When Sb at the Σ9 (114)[1-10] symmetric tilt grain boundary in bcc Mo (substituting on the most open Mo site, one solute atom per 0.84 nm²) is calculated with DFT (r2SCAN) (remark: this method missed its lab check), the energy of the segregated solute minus that of the solute on a substitutional site in bulk Mo is -1.09 eV.
We ran DFT (r2SCAN) on Ca-segregated Mo(001)/TiN(001) coincidence interface (substitutional on Mo (1.1 Å from the interface plane, one solute per 0.79 nm²), 8:9 commensurate cells, misorientation 45°, TiN strains -0.7% and -0.7%) (remark: not checked against measurements; an idealized interface, with no sites tried inside the TiN) and found that its energy of the segregated solute minus that of the solute on a substitutional site in bulk Mo is -1.89 eV.